DFT results

* Y$_6$O (space group Pnma): r2SCAN meta-GGA electrons per atom (filled shells, Y 4d) 2.0, band centre from the Fermi level (filled shells, Y 4d) -1.03 eV, electrons per atom (filled shells, O 2p) 4.9, band centre from the Fermi level (filled shells, O 2p) -5.91 eV
* VBiO$_4$ (space group C2): r2SCAN meta-GGA electrons per atom (filled shells, Bi 6s) 1.7, band centre from the valence band top (filled shells, Bi 6s) -7.51 eV, electrons per atom (filled shells, Bi 6p) 1.2, band centre from the valence band top (filled shells, Bi 6p) -3.26 eV, electrons per atom (filled shells, V 3d) 2.9, band centre from the valence band top (filled shells, V 3d) -2.94 eV
* GaInNa$_2$O$_4$ (space group P2/m): r2SCAN meta-GGA electrons per atom (filled shells, Ga 4p) 0.8, band centre from the valence band top (filled shells, Ga 4p) -2.89 eV, electrons per atom (filled shells, O 2p) 5.1, band centre from the valence band top (filled shells, O 2p) -1.72 eV
* MgSc (space group P4/nmm): r2SCAN meta-GGA electrons per atom (filled shells, Sc 3d) 2.0, band centre from the Fermi level (filled shells, Sc 3d) -0.82 eV
* CoLi$_2$GeO$_4$ (space group Pc): r²SCAN+U electrons per atom (filled shells, O 2p) 5.2, band centre from the valence band top (filled shells, O 2p) -2.99 eV
* YCaRbBr$_6$ (space group P-31c): r²SCAN+rVV10 electrons per atom (filled shells, Rb 4p) 6.0, band centre from the valence band top (filled shells, Rb 4p) -8.69 eV, electrons per atom (filled shells, Y 4d) 1.7, electrons per atom (filled shells, Br 4p) 5.6, band centre from the valence band top (filled shells, Br 4p) -0.94 eV
* La$_2$OSeF$_2$ (space group R-3m): r2SCAN meta-GGA electrons per atom (filled shells, Se 4p) 4.7, band centre from the valence band top (filled shells, Se 4p) -1.00 eV, electrons per atom (filled shells, F 2p) 5.5, band centre from the valence band top (filled shells, F 2p) -4.98 eV
* C$_{11}$H$_{11}$BrN$_2$O$_2$ (space group P2$_1$): r²SCAN+rVV10 electrons per atom (filled shells, N 2p) 2.6, band centre from the valence band top (filled shells, N 2p) -7.14 eV, electrons per atom (filled shells, Br 4p) 5.1, band centre from the valence band top (filled shells, Br 4p) -2.64 eV
* AuGe (space group Fddd): r2SCAN meta-GGA electrons per atom (filled shells, Au 5d) 9.5, band centre from the Fermi level (filled shells, Au 5d) -5.07 eV, electrons per atom (filled shells, Ge 4s) 1.7, band centre from the Fermi level (filled shells, Ge 4s) -8.19 eV, electrons per atom (filled shells, Ge 4p) 2.6, band centre from the Fermi level (filled shells, Ge 4p) -3.78 eV
* K2SrCeO4 (space group P2/m): r2SCAN meta-GGA electrons per atom (filled shells, O 2p) 5.0, band centre from the valence band top (filled shells, O 2p) -1.03 eV
* GaBa$_2$F$_8$ (space group P-1): r2SCAN meta-GGA electrons per atom (filled shells, Ba 5p) 5.9, band centre from the Fermi level (filled shells, Ba 5p) -8.58 eV, electrons per atom (filled shells, Ga 4s) 0.4, band centre from the Fermi level (filled shells, Ga 4s) -4.82 eV, electrons per atom (filled shells, Ga 4p) 0.5, band centre from the Fermi level (filled shells, Ga 4p) -2.99 eV
* HfCaGeO$_5$ (space group C2/c): r2SCAN meta-GGA electrons per atom (filled shells, O 2p) 5.1, band centre from the valence band top (filled shells, O 2p) -2.05 eV